Al<sub>6</sub>Rh<sub>2</sub>Co<sub>3</sub>Pt in Amm2
functional: r2SCAN
remark: doubtful: it includes the strain energy of another functional's geometry
mixing energy relative to PtCo<sub>5</sub>Al<sub>6</sub> and PtRh<sub>5</sub>Al<sub>6</sub> in the Cmmm structure: 3.565 meV per atom

GeSi<sub>6</sub>C in R3m, (11-20) slab, film thickness 9.2 Å
functional: HSE06
remark: doubtful: it includes the strain energy of another functional's geometry
surface energy per unit area: 1.34 J/m²

MgCd2Se2Te in P3m1
functional: PBEsol
formation enthalpy: -0.70 eV/atom

NaPoSe<sub>2</sub> in I4<sub>1</sub>/amd, (110) slab, film thickness 8.4 Å
functional: AM05
remark: doubtful: it includes the strain energy of another functional's geometry
surface energy per unit area: 0.33 J/m²

ZnRh<sub>2</sub>Sr in R-3m
functional: r2SCAN
near-Fermi-level density of states (DOS, window half-width ≈ 0.2 eV): 0.682 states/eV per atom
average v<sub>F</sub>: 2.484 10⁵ m/s

In<sub>2</sub>Ag<sub>3</sub>Au<sub>2</sub> in C2/m, (100) slab, film thickness 9.6 Å
functional: HSE06
theoretical energy gap: 0.00 eV

In<sub>2</sub>Ni<sub>3</sub>Se<sub>2</sub> in R-3m, selenium-site sulfur, 1 out of 8
functional: r2SCAN
a: 5.415 Å
c lattice constant: 14.07 Å
average bond length at the dopant site (3 nearest neighbors): 2.142 Å
relative change in mean atomic volume: -0.755 %

Sn<sub>2</sub>Ti<sub>2</sub>ZrS<sub>10</sub> in P3m1, neutral vacancy on the sulfur sublattice (site 7 of 10), 45 atoms/cell
functional: DD-RSH-CAM+SOC
theoretical largest gap near E<sub>F</sub>: 1.000 eV
theoretical E<sub>LUMO</sub> − E<sub>HOMO</sub>: 1.000 eV

TaCo2Al in Fm-3m, Sn substituting for Ta, 1 in 8
functional: r2SCAN
a: 5.928 Å
average bond length at the dopant site (8 nearest neighbors): 2.606 Å
relative change in mean atomic volume: 0.364 %

VMo in Pm-3m, (110) surface, 10.7 Å film
functional: HSE06
work function Φ: 4.69 eV

TaSn2 in I4/mcm, neutral Ta vacancy, 24-atom cell, Sn-rich
functional: PBEsol
ΔE<sub>f</sub>: 1.14 eV

Pb<sub>2</sub>Pt in I4/mcm, (100) slab, film thickness 13.9 Å
functional: r2SCAN
mean NN distance: 2.839 Å
height difference between the highest and lowest nuclei in the film: 12.92 Å
shortest interatomic contact: 2.745 Å